Task: estimate the r²SCAN result for La2MgAg4Sn3 (No. 115).
Answer: colour CIELAB (L*) 76, colour CIELAB (a*) -1, colour CIELAB (b*) 3 and colour CIELAB (C*) 3

Task: estimate the r²SCAN result for Sr3Pt7Si2 (No. 166).
Answer: width of hyperbolic range 0.00 eV and mean interband ε2 from 800 to 2500 nm 40

Task: estimate the r²SCAN+rVV10 result for IrHCl6 (No. 12).
Answer: calculated band gap with spin-orbit coupling 0.06 eV

Task: estimate the r²SCAN+U result for Sr2La2Mn4O11 (No. 139).
Answer: quadrupole coupling size (La) 9.05 MHz and highest NQR line (La) 1.94 MHz

Q: What does r²SCAN give for Ca3Pd4P4 (Pmmm)?
A: The mean Bader charge (Ca) is 1.45 e, the mean Bader charge (Pd) is -0.41 e and the mean Bader charge (P) is -0.67 e.

Q: What does r²SCAN+rVV10 give for In3PS3 (No. 31)?
A: The mean Bader charge (In) is 1.20 e, the mean Bader charge (P) is -0.97 e and the mean Bader charge (S) is -0.88 e.

Q: What does r²SCAN give for NbAl (No. 11)?
A: The unscreened plasma energy of free electrons is 4.48 eV, the least unscreened plasma energy over polarisations is 3.69 eV, the lowest plasmon is 17.67 eV, the sunlight absorbed by an opaque piece is 43 %, the daylight through a 10 nm film is 21 % and the width of hyperbolic range is 0.00 eV.

Q: What does r²SCAN+rVV10 give for CuNb4Se8 (No. 12)?
A: The nearest neighbours (Cu–Se) is 2.52 Å and the nearest neighbours (Nb–Se) is 2.57 Å.